With DFT-HSE06, we obtain for MnNi5Ga6 (Immm) (+2% biaxial strain in the (001) plane, other dimensions held) (remark: not the ground state; doubtful: it relaxed to a cell whose proportions differ from the given one's by over 8%) a net magnetic moment of 0.38 μB/atom.

With DFT-PBEsol, we obtain for LuCo (R-3m) a net magnetic moment of 0.26 μB/atom.

Calculations on K2BaIrO4 (I-4m2) (+1% biaxial strain in the (001) plane) with DFT-HSE06 yield a net magnetic moment of 0.00 μB/atom.

With DFT-r2SCAN, we obtain for Co6PdNi (Pmm2) a net magnetic moment of 1.49 μB/atom.

Calculations on CuCrO4 (Cmcm) (+1.6% uniaxial strain along [100]) with M06-SX yield a net magnetic moment of 0.17 μB/atom.

Calculations on CoAu$_{3}$ (I4/mmm) with DFT-HSE06 (remark: not the ground state) yield a net magnetic moment of 0.61 μB/atom.

With DFT-PBEsol, we obtain for KNiRhCl6 (P-31m) a net magnetic moment of 0.17 μB/atom.

With DFT-PBEsol, we obtain for Cs$_{2}$ReCl$_{6}$ (Fm-3m) a net magnetic moment of 0.33 μB/atom.

Calculations on Mn$_{3}$Ga$_{4}$ (Immm) with DFT-PBEsol yield a net magnetic moment of 1.05 μB/atom.

With TPSSh, we obtain for Mg$_{4}$MnCd$_{3}$S$_{4}$Te$_{4}$ (Cm) (+4.5% uniaxial strain along [010]) a net magnetic moment of 0.31 μB/atom.

Calculations on CaTiF$_{5}$ (C2/m) (on the lattice of CaCrF5) with DFT-r2SCAN yield a net magnetic moment of 0.00 μB/atom.

Calculations on CoS2O7 (P-1) with DFT-PBEsol yield a net magnetic moment of 0.30 μB/atom.

With DFT-r2SCAN, we obtain for Mn$_{3}$N$_{2}$ (I4/mmm) (+1.5% uniaxial strain along [001]) (remark: not the ground state) a net magnetic moment of 1.80 μB/atom.

With SCAN, we obtain for La$_{2}$FeNiO$_{6}$ (R-3) (remark: doubtful: the run may have ended in a false, metastable or unconverged electronic or spin state) a net magnetic moment of 0.40 μB/atom.

With DFT-r2SCAN, we obtain for Pb$_{4}$Fe$_{3}$O$_{8}$Cl (P4/mmm) (at 12 GPa) a net magnetic moment of 0.77 μB/atom.

With DFT-PBEsol, we obtain for Mn6ZnSnN2 (P4/mmm) (+1% uniaxial strain along [100]) a net magnetic moment of 0.61 μB/atom.